Crystal, Space group, System, Functional, Result
MnFeGe4, I422, +1% biaxial strain in the (100) plane, SevenNet-l3i5 (machine-learned potential), strain energy per atom 1.461 meV atom⁻¹; average in-plane stress (tensile positive) 1.554 GPa
NbTi3C4, "R-3m, #166", "+2% biaxial strain in the (0001) plane, other dimensions held", MACE-MPA-0 (machine-learned potential), strain energy per atom 16.58 meV atom⁻¹; average in-plane stress (tensile positive) 11.99 GPa
BeBrCl, "Pbam, #55", -3% uniaxial strain along [001], MACE-MPA-0+D3(BJ) (machine-learned potential), "strain energy per atom 3.446 meV atom⁻¹; uniaxial stress (+ tensile, − compressive) -1.419 GPa"
TaSbO5, "Pm, #6", +2.4% uniaxial strain along [010], PBE, "strain energy per atom 13.37 meV atom⁻¹; uniaxial stress (+ tensile, − compressive) 13.06 GPa"